Compound; Symmetry; System; Method; Remark; Result
near-interface V_O–H defect in the o-HfO₂(100)/a-SiO₂ stack; -; 0.7 Å from interface 1, on the orthorhombic HfO₂ side; DFT-HSE06; one site in one model; "net spin moment, q = +1 0.00 μ_B; closest-neighbor bond length of the H atom, to Hf, charge state +1 1.981 Å; IAO-based partial atomic charge on H at total charge +1 -0.33 e"
Pd₂Si; P6̄2m, no. 189; aluminum diffusing by the vacancy mechanism, Pd-site species + V_Pd pair, chemical-potential range cut off by elemental precipitation or spontaneous vacancies, stability against other compounds not imposed; optB86b-vdW on r2SCAN geometries; "the same calculation in r2SCAN missed its lab check; diffusion in real samples may be far faster"; "activation energy of diffusion with equilibrium vacancies, Pd-rich 2.63 eV; activation energy of diffusion with equilibrium vacancies, Si-rich 1.62 eV"
B-Nb2O5; C2/c; Co on Nb's site; DD-RSH-CAM; "a further charge may be stable; the carriers may be the host's own; a charge may not be stable; this method missed its lab check"; q_max (stable charge states) 6 e
OH-terminated α-cristobalite SiO₂(101) with 4.9 single Si-OH groups per nm²; -; band of the symmetric N-C stretch of CH3 bonded to N (2 modes per cell) at the reacting site after the step O-H* + Mo(NMe2)4 → O-Mo(NMe2)3* + HNMe2, 1.6 nm² supercell; DFT-PBEsol; the product may have lower forms; average length of the stretching bonds 1.461 Å
the reaction Ni(tmeda)Cl2(g) + 2/3 NH3(g) → Ni(s) + tmeda(g) + 1/3 N2(g) + 2 HCl(g); -; tmeda: tetramethylethylenediamine; RPBE//rev-vdW-DF2; this method missed its lab check, putting depositions too far uphill; "electronic contribution to the reaction energy 0.86 eV; free energy change of the reaction at 200 °C, 1 bar of each gas -0.70 eV; free energy change of the reaction at 300 °C, 1 bar of each gas -0.97 eV; free energy change of the reaction at 400 °C, 1 bar of each gas -1.23 eV"
Se_N at an interfacial N dangling bond with three Ga back-bonds in Si₃N₄ on the polar faces of Al₀.₂₅Ga₀.₇₅N; -; interface 2 (Si₃N₄ on N-polar Al₀.₂₅Ga₀.₇₅N(0001̄)), 1.0 Å into the Al₀.₂₅Ga₀.₇₅N; DFT-HSE06; "one site in one model; this method missed its lab check"; isotropic 14N hyperfine parameter at the most spin-polarized atom in charge state +1 49.7 MHz
orthorhombic Sb2Se3; Pnma; interstitial Ar; r2SCAN+rVV10; this charge state isn't settled; d_NN(Ar–Se) at q = -2 3.06 Å
ordered Mg₀.₇₅Cd₀.₂₅Te; P4̄3m, no. 215; point defect In_Mg, ordered phase of the alloy; DFT-HSE06; this method missed its lab check; "q_max (stable charge states) 1 e; minimum stable charge q_min -1 e"
ZnO; -; Na_Zn–N_O complex, charge +4, C1 symmetry, local vibrational mode: the 5th highest of 5 found about its light atoms, in a phonon gap; DFT-r2SCAN; "its lab check passed, but had no case like this; further local modes may be missing"; "harmonic wavenumber 326 1/cm; harmonic LVM frequency (defect nitrogen as ¹⁵N instead of ¹⁴N) 323 1/cm"
gallium zinc oxide (amorphous, 1 Ga per 2 Zn); -; "O atom (neighbours Zn at 1.95 Å (which has 4 O), Zn at 1.95 Å (4 O), Zn at 1.99 Å (3 O), Zn at 2.06 Å (4 O); 2.98 Å from the defect) at an O vacancy (charge 0; the missing O was bonded to 1 Ga and 2 Zn; nearest metals Zn at 1.3 Å, Ga at 1.6 Å, Zn at 1.7 Å, Zn at 3.4 Å and Ga at 3.5 Å)"; HSE06 ΔSCF on r2SCAN geometries; "not checked against measurements; a learned potential made the glass"; O 1s BE shift vs. mean O BE of the defect-free film -0.95 eV
aqueous Si–N bond cleavage in SiF₃-NHSiF₃ (Si3N4 cluster model) by H2O with the assistance of H₃PO₄; -; associative pathway, 3 additional explicit waters, etchant concentration 1 mol/L; ωB97M-V/SMD//B3LYP-D4; this method missed its lab check; "free energy of the pre-reaction complex with respect to the isolated reactants at 25 °C 20.6 kJ/mol; relative free energy ΔG of the adduct IM1 at 25 °C (separated reactants taken as zero) -2.9 kJ/mol; Gibbs free energy of TS2 (Si–O bond formation with H transfer) relative to the separated reactants at 25 °C 26.7 kJ/mol; relative free energy at 25 °C of the adduct formed as the second intermediate, with the sum of the isolated reactants set to zero 5.7 kJ/mol; ΔG‡ of TS3 (step with 2 H transfers) with respect to the separated reactants at 25 °C 27.9 kJ/mol; relative free energy ΔG of the adduct INT3 at 25 °C with the separated reactants as reference -19.3 kJ/mol"
an As dangling bond (backed by one As, one Ga and one In) with added SH near the interface of Al2O3 on As-terminated In0.5Ga0.5As(001); -; 1.3 Å into the In0.5Ga0.5As from interface 2, the lower As-terminated (001) face of In0.5Ga0.5As against Al2O3; DFT-HSE06; "one site in one model; the passivant doesn't stay bonded at the defect; the defect moves or rebonds away from this site; its depth differs with its charge; this method missed its lab check"; isotropic 75As hyperfine parameter at the most spin-polarized atom in charge state -1 82.4 MHz
trisilylamine adsorbed on a free monolayer of WSe2; -; associative (non-dissociative) adsorption at 0.66 nm⁻²; r2SCAN+rVV10; -; "E_def(surface) 0.00 eV; E(adsorbate in adsorbed geometry) − E(relaxed free adsorbate) 0.05 eV; ΔE_int of the deformed adsorbate and slab -0.50 eV; nonlocal vdW term of the adsorption energy -0.37 eV"
cubic Y₂O₃; Ia3̄, no. 206; V_Y–N_O complex, charge -1, spin 1/2, on the Y site with 6 O at a mean 2.28 Å, about C1 symmetry, nucleus: N with 1 O at 1.38 Å and 2 Y at 2.41 to 2.55 Å, part of the defect and with the most spin; DFT-HSE06; this charge is never the stable one; site-projected net spin of p character (PAW sphere) 0.464 electrons
NH₃-assisted hydrolysis of the Si–N bond in the silicon oxynitride cluster model Si(OSiH₃)₂(NH₂)-NHSiH₃ in aqueous solution; -; associative pathway, 3 additional explicit waters, etchant concentration 1 mol/L; r2SCAN-D4/SMD//B3LYP-D4; "this method missed its lab check; probably overstates the barrier, as another protonated group would leave first; ωB97M-V's Si-N barriers are far below those from measured etch rates"; "largest free energy barrier at 25 °C measured from the reactants or any preceding minimum 36.2 kJ/mol; base-10 logarithm of the per-bond Eyring rate in s⁻¹ at 25 °C and an etchant concentration of 1 mol L⁻¹ 6.5"
rock salt GaN with Be on 8.33% of the cation sites and Zr on 8.33% of the cation sites; -; stress-free, one quasi-random Ga40Be4Zr4N48 cell; DFT-PBEsol; the same calculation in r2SCAN+rVV10 missed its lab check; energy relative to the wurtzite phase 668.9 meV per formula unit
fourth transition state in the aqueous cleavage of the Si-O bond of Si(NH2)2(OH)-OSiH3 (a cluster model of silicon oxynitride) by HF2⁻ with NH4⁺; -; "3 further explicit waters, etchant at 1 mol/L, its parts already together, associative path; at this point: Si-O breaks"; ωB97M-V/SMD//B3LYP-D4; -; "Wiberg bond order between the central Si and the leaving O 0.09; partial charge on the central Si from IAO population analysis 1.93 e; IAO charge on the leaving O -1.06 e"
cleavage of SiHCl₃* into SiHCl₂* + Cl* on a NbSi₂(101̄2) slab terminated by Si and pre-covered by 7.8 CH₃ per nm²; -; 1.53 nm² surface supercell; RPBE//rev-vdW-DF2; "not checked against measurements; the surface itself rearranges; may include a further rebuilding of the surface"; reaction energy with each species adsorbed separately 0.71 eV
Si2N2O; Cmc21; Al on Si's site next to N on O's site, charge 0, spin 1, about C1 symmetry, nucleus: N with 3 Si at 1.70 to 1.74 Å, 2.73 Å from the atom with the most spin; r2SCAN on HSE06 geometries; -; "C_Q(¹⁴N) -1.71 MHz; N↑ − N↓ in the atom's Voronoi cell 0.075 electrons"
H loss from CH₃O* to give HCHO* and H* on the N-terminated (101̄1) facet of epsilon-TaN; -; -; optB88-vdW//rev-vdW-DF2; the same calculation in rev-vdW-DF2 missed its lab check; activation energy from the adsorbed reactant 1.23 eV
bare (0001)-oriented rhenium surface; -; ordered monolayer of the carboxylic acid C13H26O2 (R-COOH → RCOO* + ½ H2, R = dodecyl), 2-molecule cell, 4.36 molecules/nm²; BEEF-vdW on rev-vdW-DF2 geometries; "this kind of calculation missed its lab check; such changes were mostly too negative"; work-function modification Δϕ due to the coating -1.60 eV
SiBr₃N(CH₃)₂* → SiBr₂N(CH₃)₂* + Br* on the Si-terminated Mo₅Si₃(110) surface; -; -; harmonic transition-state theory on optB88-vdW//rev-vdW-DF2; the same calculation in rev-vdW-DF2 missed its lab check on barriers; "log10 of the rate constant of the forward reaction in s⁻¹ at 200 °C 8.3; log10 of the rate constant of the forward reaction in s⁻¹ at 300 °C 9.0; log10 of the rate constant of the forward reaction in s⁻¹ at 400 °C 9.5; log10 of the reverse rate constant in s⁻¹ at 300 °C, per site at unit coverages -5.4; log10 of the reaction probability per gas-surface collision at 300 °C -2.4"
amorphous In-Ga-Zn oxide (In:Ga:Zn = 2:3:1); -; "Ga atom (bonded to 4 O; 3.56 Å from the defect) at interstitial H (charge -1; as H on metal; nearest metals Zn at 1.7 Å, Zn at 2.0 Å, In at 2.4 Å, In at 2.8 Å and Ga at 3.6 Å)"; DFT-r2SCAN; "not checked against measurements; a learned potential made the glass; usually not the lowest form at this charge; includes a lasting rearrangement of the glass; without the cell's charged background, about 0.2 eV higher per unit of positive charge; with the core hole its sign may differ"; "Ga 1s binding energy shift without final-state effects, relative to the Ga average in the defect-free film 0.04 eV; initial-state Ga 1s core-level shift (CLS) from the same atom's binding energy in the pristine structure 0.15 eV"
Ga-doped antipolar orthorhombic Pbca ZrO₂ with 6.25% Ga on the cation sites and 1.56% charge-compensating O vacancies on the O sites; -; on a (111) polar-phase template at 0% epitaxial strain, in its own energetically favored orientation, one Zr₃₀Ga₂O₆₃ quasirandom configuration; DFT-r2SCAN; not checked against measurements; ΔE relative to the polar Pca2_1 film 8.1 meV per formula unit
thermal atomic layer deposition of Rh on Rh(100) using [RhCl(CO)₂]2 and O₂; -; doses: 10 Pa for 2 s then 100 Pa for 10 s, with 5 s purges; a mean-field microkinetic model on rev-vdW-DF2 (worse than guessing on published processes); "this model missed its lab check; the model has no sink for the precursor's carbon, so any that stays limits growth; saturation is unsure, as dense layers rebuild the surface; by-products leave only because the model's crowding weakens their binding; unlimited, CVD-like growth from an endless supply of gas"; "net Rh loading per cycle at T = 300 °C 85 atoms/nm²; net Rh loading per cycle at T = 400 °C 2600 atoms/nm²"
F interstitial in amorphous In-Ga-Zn-O (In:Ga:Zn = 2:1:2); -; mean of the values at the individual sites; DD-PBE0; "a learned potential made the glass; not checked against measurements; a lower hop is often missed; one hop doesn't show how mobile it is"; lowest energy barrier for one F jump between sites at charge state -1 0.77 eV
gas-phase reaction Hf(CH3)2Cp2 + SiH(NH2)3 → HfH(CH3)2Cp + Si(NH2)3(cyclo[CHCHCHCHCH]); -; "second reactant: a molecular model of a hydride on nitride; surface modeled: silicon nitride"; PBE0-D3(BJ)//ωB97X-D3(BJ); not checked against measurements; enthalpy of reaction at 298 K 172.4 kJ/mol
Mg replacing Si at the (131) twin boundary in C54-phase TiSi₂; -; substituting on the most compressed Si site, one solute atom per 0.73 nm², with a the shortest axis and c the longest; DFT-r2SCAN; not checked against measurements; segregation energy from substitutional solution in the TiSi₂ bulk (negative when the solute is bound) -0.11 eV
Hf on Mo's site in a stack of monoclinic HfO2(010) between Mo(110) electrodes with 5.6 more O per nm²; -; electrode plane in contact with the oxide, interface 1, first shell of 9 Mo + 2 O, defect coverage 9.4×10¹³ cm⁻²; LAK; one site in one model; net atomic charge of Hf from Bader analysis 1.78 e
hydroxylated monoclinic HfO2(-111), with 2.3 terminal OH and 2.3 bridging OH per nm²; -; "band of the rock of CH2 bonded to C and Si (mixed with the rock of CH3 bonded to C; rock of CH2 bonded to two C; the higher in wavenumber of 2 such; one mode per cell) at the reacting site after the step O-H* + Si(nPr)Cl3 → O-Si(nPr)Cl2* + HCl, 1.3 nm² cell"; r2SCAN+rVV10; "not checked against measurements; the product may have lower forms"; infrared band strength per cell for out-of-plane polarisation 3.4 km/mol
reaction MoCp2Cl2* + B* → MoCp2Cl* + BCl* on Mo(110) precovered with 24.0 B per nm²; -; 1.75 nm² surface supercell; harmonic transition-state theory on RPBE//rev-vdW-DF2; "the search may have missed a lower arrangement of the layer; the path may rise further; only an estimate, as no saddle converged; may be too fast, as any rise to the separated fragments isn't counted"; "common logarithm of the rate constant of the forward reaction in s⁻¹ per site, at 200 °C and unit coverages 4.9; common logarithm of the rate constant of the forward reaction in s⁻¹ per site, at 300 °C and unit coverages 6.3; common logarithm of the rate constant of the forward reaction in s⁻¹ per site, at 400 °C and unit coverages 7.3"
ordered In₀.₅Al₀.₅P; P4̄m2, no. 115; point defect Ir_In, chemical potentials referenced to the elemental phases; DFT-HSE06; "a hybrid suits this metal reservoir poorly; not checked against measurements"; "defect formation energy E^f for a mid-gap Fermi level 1.78 eV; thermodynamically stable charge state at E_F = E_VBM + E_g/2 0.00 e; formation energy (charge +2, Fermi level at VBM) 0.90 eV; formation energy (charge +1, Fermi level at VBM) 1.08 eV; formation energy (charge 0, Fermi level at VBM) 1.78 eV; formation energy (charge -1, Fermi level at VBM) 3.12 eV"